ordered Mg0.125Hg0.25Zn0.625S (P3m1), aluminum on the zinc site (site 4 of 5), 1 out of 15 by HSE06 => substitution energy E_sub 0.7 eV
Y6AsS5 (C2/m) by r2SCAN => ΔHf -2.2 eV atom⁻¹
Ni15Sn4Sb (P4/mmm) by vdW-DF-cx (remark: doubtful: the average over energy may be far from the value at the Fermi level itself, and can even change the other way) => electronic density of states near the Fermi level (within about 0.4 eV) 0.674 states/eV per atom
Co2AlGe2, (0001) film, about 9 Å thick (on the ordered crystal's own axes), with Ga for the outermost Ge by rVV10 => E_vac − EF 4.9 eV
ScHfAg(110) (Pnma), 8.5 Å thick film by HSE06 => computed band gap 0.0 eV
Y3CuAl3Si2(10-10) (P-62m), 11.9 Å thick film by PET-OMAD-S (machine-learned potential) => E_surf 1.3 J/m^2
Ga2NP(010) (Cm), 3.5 Å thick film by r²SCAN+rVV10 => E_surf 0.6 J/m^2
CrS2 (R3m) by HSE06+D3 => computed band gap 1.3 eV
Pd2Sn (P-62m) by LDA => electronic density of states near the Fermi level (within about 0.4 eV) 0.302 states/eV per atom
Li5NbO5 (C2/c), neutral Li vacancy (site 1 of 3), 44-atom cell, from the pure elements by vdW-DF-cx (remark: doubtful: it includes the strain energy of another functional's geometry) => formation energy 4.5 eV
TaCo3 (I4/mmm), (100) surface, 3.6 Å film by HISS => electronic density of states near the Fermi level (within about 0.2 eV) 0.198 states/eV per atom, spin polarisation in the vicinity of the Fermi level 47.15 %, maximum atom-resolved spin moment 1.932 μB
La3Rh2InGa2 (Amm2) by r2SCAN => electronic density of states near the Fermi level (within about 0.4 eV) 0.771 states/eV per atom, highest phonon frequency at q = 0 for the cell used in the calculation 185.4 1/cm
inverse Heusler Mn2CoGa(110), 8.0 Å thick film by PET-OMat-S (machine-learned potential) => E_surf 1.8 J/m^2
CsKNaP (P-3m1), (10-10) surface, 4.5 Å film by r²SCAN+D3(BJ) => computed lowest direct band-gap energy E_dir 0.349 eV
Hf4PtS10 (C2/m), 2D sheet, 2-layer slab by vdW-DF-C09 => electron effective mass m* 0.66 m_0
ordered Mg0.2Cd0.4Hg0.4Te(010) (Imm2), 9.2 Å thick film by PBEsol => CBM depth below vacuum 4.1 eV